We ran GGA-PBEsol on SrAuSi3 (Fmm2) and found that its volume is 19.0 Å³ per atom.
When MoGaSb (I4mm) is calculated with DFT-LDA, the formation energy is -0.08 eV per atom.
We ran GGA-PBEsol on AuAsO4 (C2/c) (on the lattice of AuPO4) and found that its theoretical band gap is 2.02 eV.
We ran PET-MAD-S 1.6 (machine-learned potential) on ScCsO2 (R-3m, No. 166) and found that its shear modulus (Hill average) is 59.06 GPa, its Young's modulus (Hill average) is 147.5 GPa, its elastic constant C11 is 223.2 GPa, its elastic constant C12 is 68.99 GPa, its elastic constant C13 is 27.44 GPa and its elastic constant C33 is 196.0 GPa.
We ran PET-OMat-S+D3(BJ) (machine-learned potential) on CuScSSe (P3m1, No. 156) and found that its shear modulus (Hill average) is 25.76 GPa, its Young's modulus (Hill average) is 70.39 GPa, its elastic constant C11 is 137.9 GPa, its elastic constant C12 is 66.27 GPa, its elastic constant C13 is 62.28 GPa and its elastic constant C33 is 134.0 GPa.
When HfRuGa5 (P4/mmm) is calculated with HSE06 hybrid DFT, the elastic constant C44 is 58.68 GPa, the Poisson's ratio (Hill average) is 0.310, the longitudinal speed of sound in a polycrystal is 4.645 km/s, the transverse speed of sound in a polycrystal is 2.436 km/s and the elastic Debye temperature is 316.7 K.
When In2S3 (diindium trisulfide) (C2/m, No. 12) is calculated with optB88-vdW, the theoretical band gap is 0.86 eV. When In2S3 (I41/amd) is measured, the band gap is 2.1 eV.
We ran r2SCAN meta-GGA on InHfS (P4/nmm, No. 129) and found that its density of states within about 0.2 eV of the Fermi level is 0.349 states/eV per atom, its Drude plasma energy (mean over directions) is 4.673 eV, its Drude plasma energy (in the basal plane) is 5.554 eV, its Drude plasma energy (along c) is 1.953 eV, its resistivity times mean free path, ρλ (mean over directions) is 17.46 10⁻¹⁶ Ω m² and its resistivity times mean free path, ρλ (in the basal plane) is 13.22 10⁻¹⁶ Ω m².